Calculated properties

Task: estimate the DFT (r2SCAN) result for AgHfO(PO4) (C2/c).
Answer: number of electrons in occupied 2p states per O atom 5.0 and occupied O 2p band center relative to the valence band maximum -3.79 eV

Task: estimate the DFT (r2SCAN) result for La4IrSn3 (Pmm2).
Answer: number of electrons in occupied 5s states per Sn atom 1.3, band center ε_5s − EF of occupied Sn states -7.37 eV, number of electrons in occupied 5p states per Sn atom 2.8 and band center ε_5p − EF of occupied Sn states -2.11 eV

Task: estimate the DFT (r2SCAN) result for LaAu6Ga4 (P-6m2).
Answer: number of electrons in occupied 5d states per La atom 2.2, band center ε_5d − EF of occupied La states -2.65 eV, number of electrons in occupied 4f states per La atom 0.2, band center ε_4f − EF of occupied La states -2.22 eV, number of electrons in occupied 5d states per Au atom 9.6 and band center ε_5d − EF of occupied Au states -5.03 eV

Q: What does r2SCAN+rVV10 give for Li2Tl3InI6 (C2/m)?
A: The number of electrons in occupied 5p states per I atom is 5.4 and the occupied I 5p band center relative to the valence band maximum is -2.46 eV.

Task: estimate the DFT (r2SCAN) result for Ti6PdGaN2 (Fm-3m).
Answer: number of electrons in occupied 4p states per Ga atom 2.8, band center ε_4p − EF of occupied Ga states -2.56 eV, number of electrons in occupied 2p states per N atom 4.2 and band center ε_2p − EF of occupied N states -5.63 eV

Q: What does DFT (r2SCAN) give for ZrTi2InC (P4/mmm)?
A: The number of electrons in occupied 5p states per In atom is 2.6, the band center ε_5p − EF of occupied In states is -2.40 eV, the number of electrons in occupied 2p states per C atom is 3.4 and the band center ε_2p − EF of occupied C states is -3.59 eV.

Q: What does DFT (r2SCAN) give for Y5CoGa2 (Pbam)?
A: The number of electrons in occupied 4d states per Y atom is 2.0, the band center ε_4d − EF of occupied Y states is -1.46 eV, the number of electrons in occupied 3d states per Co atom is 7.8, the band center ε_3d − EF of occupied Co states is -1.89 eV, the number of electrons in occupied 4s states per Ga atom is 1.2 and the band center ε_4s − EF of occupied Ga states is -6.12 eV.

Task: estimate the DFT (r2SCAN) result for NaSrIrH6 (F-43m).
Answer: number of electrons in occupied 5d states per Ir atom 8.2, occupied Ir 5d band center relative to the valence band maximum -0.99 eV, number of electrons in occupied 1s states per H atom 1.3 and occupied H 1s band center relative to the valence band maximum -2.08 eV

Q: What does DFT (r2SCAN) give for Sr2Ir4GaSn3 (P-4m2)?
A: The number of electrons in occupied 5s states per Sn atom is 1.4, the band center ε_5s − EF of occupied Sn states is -8.11 eV, the number of electrons in occupied 5p states per Sn atom is 2.8 and the band center ε_5p − EF of occupied Sn states is -3.53 eV.

Q: What does DFT (r2SCAN) give for Cs3BiO4 (P-1)?
A: The number of electrons in occupied 2p states per O atom is 5.1 and the occupied O 2p band center relative to the valence band maximum is -1.08 eV.

Q: What does DFT (r2SCAN) give for Ce3AlC (Pm-3m)?
A: The number of electrons in occupied 5d states per Ce atom is 2.2, the band center ε_5d − EF of occupied Ce states is -1.71 eV, the number of electrons in occupied 4f states per Ce atom is 1.1, the band center ε_4f − EF of occupied Ce states is -0.53 eV, the number of electrons in occupied 3p states per Al atom is 2.2 and the band center ε_3p − EF of occupied Al states is -1.03 eV.

Q: What does r2SCAN+U+rVV10 give for CoFeBr6 (C2/m)?
A: The number of electrons in occupied 3d states per Co atom is 7.1, the occupied Co 3d band center relative to the valence band maximum is -4.75 eV, the number of electrons in occupied 3d states per Fe atom is 5.9, the occupied Fe 3d band center relative to the valence band maximum is -6.04 eV, the number of electrons in occupied 4p states per Br atom is 5.4 and the occupied Br 4p band center relative to the valence band maximum is -1.92 eV.